According to DFT (PBEsol), tetragonal BiLiCa (P4/nmm, #129) has a Debye temperature derived from elastic moduli of 237.1 K.